Calculated properties

Calculations on Sr$_2$Au (I4/mmm) with DFT (LDA) (remark: doubtful) yield a N(E) within ~0.2 eV of E$_F$ of 0.805 states/eV per atom.
With DFT-HSE06, we obtain for BaPtAs (P$\bar{6}$m2) a lowest q = 0 optical phonon frequency ν$_{opt}$ (minus sign if imaginary) of 69.47 cm^-1.
With DFT-HSE06, we obtain for Li3PTe4 (I-43m) a N(E) within ~0.2 eV of E$_F$ of 0.045 states/eV per atom.
Calculations on Sc$_3$Ni$_2$Pt (P$\bar{3}$m1) with DFT-PBEsol yield a ΔH$_f$ of -0.75 eV per atom.
With DFT-HSE06, we obtain for ScCuRhSi$_2$ (F222) a calculated band gap of 0.00 eV.
Calculations on SiC$_3$O$_8$ (C2) with DFT-r2SCAN yield a Hill-averaged shear modulus G$_H$ of 62.83 GPa, a Hill-averaged Young's modulus of 154.8 GPa, a frequency of the highest optical mode at Γ in the computed cell of 1308 cm^-1, an isotropic Poisson ratio (VRH) of 0.232, a speed of sound (longitudinal, polycrystalline) of 8.204 km/s and a v$_t$ (polycrystal) of 4.845 km/s.
Calculations on RuCu$_3$ (P$\bar{6}$m2) with vdW-DF-C09 yield a ΔH$_f$ of 0.19 eV per atom.
With DFT-HSE06, we obtain for Rb$_3$MoO$_3$F$_3$ (R3) a lowest q = 0 optical phonon frequency ν$_{opt}$ (minus sign if imaginary) of 60.37 cm^-1.